Calculated properties

Compound; Case; Method; Remark; Adsorption energy of the intact molecule, negative when bound [eV]
clean copper (111) surface; "RuO4 adsorbed on a full inhibitor layer of ethanol (bound by EtOH → C2H5O* + ½ H2; 4.7 per nm²), 1.48 nm² surface unit cell"; optB88-vdW//r2SCAN+rVV10; "not checked against measurements; the inhibitors move aside, over an unknown barrier"; -2.51
amorphous Al2O3 with 7.2 OH per nm²; "MoO2Cl2 adsorbed on a full inhibitor layer of butyl(dimethylamino)dimethylsilane (bound by SiMe2(nBu)(NMe2) + H* → SiC6H15* + C2H7N; 2.7 per nm²), less one molecule per cell,, 1.11 nm² cell"; ωB97M-V//r2SCAN+rVV10; "not checked against measurements; includes a rearrangement of the surface; one patch of a glass that a learned potential made; the reference layer relaxed to a lower form; the slab has a lower form"; -1.07
clean ruthenium (0001) surface; "RuO4 adsorbed on a full inhibitor layer of trichloro(propyl)silane (bound by Si(nPr)Cl3 → SiC3H7Cl* + 2 Cl*; 1.3 per nm²), less one molecule per cell,, 1.57 nm² surface unit cell"; r2SCAN+rVV10; not checked against measurements; -4.78
m-ZrO₂(1̄11) hydroxylated with 4.5 bridging OH nm⁻²; "bis(ethylcyclopentadienyl)ruthenium adsorbed on a full inhibitor layer of acetylacetone (enol) (bound by Hacac + OH* → C5H7O2* + H2O; 3.0 per nm²), 1.33 nm² surface unit cell"; r2SCAN+rVV10; not checked against measurements; -0.71